| Compound | Space group | Case | Method | Remark | Result |
|---|---|---|---|---|---|
| CaBiO2I | I4mm, #107 | (100) surface, 9.9 Å thick | DFT-HSE06 | - | ionisation energy 4.64 eV |
| intermetallic Ti5Cu3 | Im-3m, #229 | - | DFT-PBEsol | - | ΔE_f 0.00 eV atom⁻¹ |
| zinc cadmium selenide ZnCd3Se8 | R-3, #148 | - | DFT-PBEsol | - | harmonic average of the effective mass of holes over crystal directions 0.366 m_0; modulus of rigidity (Hill average) 21.79 GPa; Hill-averaged Young's modulus 58.42 GPa; max. Γ phonon freq. (computed cell) 268.5 cm⁻¹; ΔH_mix relative to CdSe2 (Pa-3) and ZnSe2 (Pa-3) 1.458 meV per atom; polycrystalline Poisson's ratio ν (Hill average) 0.341 |
| Ti8CN4 | R-3m, #166 | neutral vacancy on the Ti sublattice (VTi) (3-fold site), 26-atom host supercell, chemical potentials taken from the elemental phases | DFT (LDA) | doubtful: it includes the strain energy of another functional's geometry | E_f 3.38 eV |
| iron silicide FeSi2 | P4/mmm, #123 | Ca at the Fe position (CaFe), 1 in every 8 substituted | DFT-r2SCAN | doubtful | density of electronic states g(E) within roughly 0.4 eV on either side of the Fermi level 0.297 states/eV per atom; spin polarization near E_F 40.06 %; net μ_spin per cell 4.41 μ_B; largest local spin magnetic moment μ_spin 0.936 μ_B |
| yttrium nickel titanium germanide Y2Ni3TiGe4 | C222, #21 | - | DFT (LDA) | - | density of electronic states g(E) within roughly 0.4 eV on either side of the Fermi level 0.528 states/eV per atom |
| intermetallic SrMg6Sn2 | P4/mmm, #123 | Sb at the Sn position (SbSn), 1 in every 8 substituted | r²SCAN+SOC | doubtful | density of electronic states g(E) within roughly 0.4 eV on either side of the Fermi level 0.338 states/eV per atom |
| manganese cobalt aluminum boride Mn2CoAl2B2 | Cmmm, #65 | - | PET-OMat-S (machine-learned potential) | without LO-TO splitting | highest Γ-point phonon frequency 883 cm⁻¹ |